First-principles data

According to r2SCAN meta-GGA, V6Mo2Mn in C2/m, no. 12 has a states at the Fermi level of 0.89 per eV per atom.

At the r2SCAN shifted to the HSE06 gap with spin–orbit coupling level, Rb3Bi(AsO4)2 in P-3m1, no. 164 shows an onset of direct absorption at 1 per μm of 4.31 eV, a calculated onset above band gap of 0.75 eV, an onset of direct absorption at 10 per μm of 4.63 eV, a direct absorption at 589 nm of 0.00 per μm and an efficiency of an ideal solar cell 0.5 μm thick by direct absorption of 0.0 %.

According to r2SCAN meta-GGA, Sc2CoGe2 in C2/m, no. 12 has an electrons per atom (filled shells, Sc 3d) of 1.9, a band centre from the Fermi level (filled shells, Sc 3d) of -2.00 eV, an electrons per atom (filled shells, Co 3d) of 7.9, a band centre from the Fermi level (filled shells, Co 3d) of -1.95 eV, an electrons per atom (filled shells, Ge 4s) of 1.4 and a band centre from the Fermi level (filled shells, Ge 4s) of -9.16 eV.

According to r2SCAN meta-GGA, La2Co5Ga4 in Fmmm has an electrons per atom (filled shells, Ga 4s) of 1.2, a band centre from the Fermi level (filled shells, Ga 4s) of -6.78 eV, an electrons per atom (filled shells, Ga 4p) of 2.4 and a band centre from the Fermi level (filled shells, Ga 4p) of -2.84 eV.

According to r2SCAN meta-GGA, CaPdZn4 in F-43m, no. 216 has a field gradient Vzz (Ca) of 0.00 ×10²¹ V/m², a field gradient Vzz (Pd) of 0.00 ×10²¹ V/m², a field gradient Vzz (Zn) of -1.85 ×10²¹ V/m², a field gradient's asymmetry (Zn) of 0.00, a quadrupole coupling size (Zn) of 5.45 MHz and a highest NQR line (Zn) of 1.63 MHz.

At the r2SCAN meta-GGA level, Sc5TiAl4 in P4/mmm shows a field gradient Vzz (Ti) of 0.30 ×10²¹ V/m², a field gradient's asymmetry (Ti) of 0.00, a quadrupole coupling size (Ti) of 1.78 MHz and a highest NQR line (Ti) of 0.382 MHz.

At the r2SCAN shifted to the HSE06 gap level, K2Cr2TiS6 in C2/m, no. 12 shows a refractive index at long wavelengths of 2.66, an electronic permittivity of 7.05, a refractive index at 589 nm of 3.93, a birefringence at long wavelengths of 0.484, a birefringence at 589 nm of 2.202 and an onset of direct absorption at 1 per μm of 2.00 eV.

At the r2SCAN meta-GGA level, Y2Pt3 in C2/m, no. 12 shows an elastic constant (C46) of -2.5 GPa.

At the r2SCAN meta-GGA level, Y2Ir3PtGe4 in P-4m2 shows a states at the Fermi level of 0.34 per eV per atom.

According to r2SCAN+rVV10, CsThSe2F in P2_1/m, no. 11 has a nearest neighbours (Th–F) of 2.16 Å, a nearest neighbours (Th–Se) of 2.87 Å and a nearest neighbours (Cs–F) of 2.92 Å.

At the r2SCAN meta-GGA level, YTiCo4 in F-43m, no. 216 shows a volume of 14.0 Å³ per atom.

At the r2SCAN meta-GGA level, NbZn2Ga in P4/mmm, no. 123 shows a shear modulus of 89.3 GPa, a Young's modulus of 221 GPa, a Poisson ratio of 0.24, a density of 8.14 g/cm³, a hydrostatic bulk modulus of 140 GPa and a universal anisotropy index of 0.02.